According to DFT (LDA), the (100) surface of Y4CS3 [I4/mmm] (13.4 Å film) has a theoretical VBM–CBM gap of 0.0 eV.

At the DFT-r2SCAN level, a substitutional Ga impurity at the Au site in purple plague (AuAl2) (7.69% Ga) shows a density of states within about 0.4 eV of the Fermi energy of 0.258 states/eV per atom.

At the DFT-HSE06 level, a neutral Au self-interstitial in KAuC2 [No. 123] (32-atom cell) shows a theoretical width of the largest electronic gap close to E_F of 1.973 eV and a theoretical HOMO-LUMO gap of 0.000 eV.

According to r2SCAN+SOC, the HfAg (001) surface [No. 129] (6.5 Å film) has a workfunction of 4.1 eV.

According to DFT-PBEsol, a (110) thin film of Sc2Au3Ag (about 12 Å thick) has a workfunction of 4.3 eV.

At the PBEsol+D3(BJ) level, the BaH2TeO2F4 (100) surface [No. 31] (12.3 Å film) shows an E_vac − E_CBM of 2.1 eV.

At the DFT-PBEsol level, Zr4Mn [No. 87] shows a single-crystal elastic constant C33 of 207.6 GPa, a single-crystal elastic constant C44 of 19.53 GPa, a Hill-averaged Poisson ratio of 0.364, an aggregate compressional wave velocity V_P of 4.593 km s⁻¹, a transverse elastic wave velocity in the polycrystal of 2.122 km s⁻¹ and a Debye temperature (elastic) of 264.2 K.

At the DFT-r2SCAN level, the V4CrCo (110) surface [No. 123] (8.2 Å film) shows a γ_surf of 2.9 J m-2.

At the EV93 level, a neutral As interstitial in La4AsTe7 [P-4m2] (24-atom cell) (remark: doubtful: the cell's symmetry or starting geometry may have kept it from a lower structure) shows a density of states within about 0.4 eV of the Fermi energy of 0.340 states/eV per atom.

According to HSE12s, a substitutional Si impurity at the Sb site in La3SbO3 [No. 2] (1 in 4) has a theoretical HOMO-LUMO gap of 0.000 eV.

According to PET-MAD-S 1.6 (machine-learned potential), Ba3RaTe4 [Pm-3m] has a transverse elastic wave velocity in the polycrystal of 1.746 km s⁻¹ and a Debye temperature (elastic) of 162.8 K.

At the DFT-r2SCAN level, the (001) surface of CoPt5Ni6 [Immm] (5.6 Å film) shows a magnetic moment of 0.8 μB per atom.